First-principles data

At the rev-vdW-DF2 + harmonic transition-state theory level, hydrogen ingress at the (111) face of molybdenum (1.9 H atoms/nm², from its most stable site on the surface to that up to 2.15 Å deep, no tunneling) (remark: this method missed its lab check; run without spin, though it may be magnetic) shows a common logarithm of the first-order rate constant (s⁻¹) at 200 °C of -3.4, a common logarithm of the first-order rate constant (s⁻¹) at 300 °C of -0.6 and a common logarithm of the first-order rate constant (s⁻¹) at 400 °C of 1.4.
At the rev-vdW-DF2 + harmonic transition-state theory level, inward hopping of N at the Si termination of IrSi(011) (axes b < a < c, the most weakly bound atom of an adsorbed layer of 5.1 N atoms/nm² (4 per cell), with the others left on the surface, from its most stable site up to 2.15 Å deep to that 2.15 to 4.3 Å deep) (remark: not checked against measurements; the layer reconstructs the surface, and other reconstructions may be lower; a whole plane shifted sideways, so it may depend on the slab's size; metastable, as a structure with another adatom moved lies lower) shows a common logarithm of the first-order rate constant (s⁻¹) at 200 °C of -3.1, a common logarithm of the first-order rate constant (s⁻¹) at 300 °C of -0.2 and a common logarithm of the first-order rate constant (s⁻¹) at 400 °C of 1.8.